Ca2SrSSe2 [#71] by vdW-DF-cx -> mixing energy relative to Sr3SSe2 and Ca3SSe2 in the Immm structure 13.17 meV per atom
BaCoRhGe2 [I-4m2] by vdW-DF3-opt1 -> volume 20 A^3/atom
SnZnCu2Se3Te [#8], +2.4% biaxial strain in the (001) plane, other dimensions held by HSEsol+SOC (remark: doubtful) -> calculated direct band gap 0.217 eV
orthorhombic SnTi3 by MS-B86bl -> volume 18 A^3/atom
NiCu3La6 [#38], +1% uniaxial strain along [010], other dimensions held by PET-OMAD-S (machine-learned potential) (remark: without LO-TO splitting) -> highest optical phonon frequency at Γ 129 cm^-1
ordered Ba0.5Sr0.5SO4 [#148], at 10 GPa by hybrid DFT (HSE06) (remark: without LO-TO splitting) -> highest optical phonon frequency at Γ 1221 cm^-1
SnAlSr [#187] by hybrid DFT (HSE06) -> elastic Debye temperature θ_D 276.8 K
PbCs2S2O8 [#166] by DFT (LDA) -> calculated direct band gap 4.545 eV